When a surface Ru atom (bonded to 9 Ru, and to Cl of the adsorbate; level with the adsorbate-free surface's top heavy atom; one of 6 alike) beside reacted SOCl2 (split into OS (on Ru) and 2 × Cl (on Ru)) on clean (0001) surface of ruthenium (adsorbate coverage of 0.99 per nm²) is calculated with r2SCAN+rVV10 (remark: other products may be lower), the shortest Ru–Ru bond is 2.58 Å, the max. Ru-Ru bond distance is 2.74 Å and the Ru–Cl bond length to the adsorbate is 2.48 Å.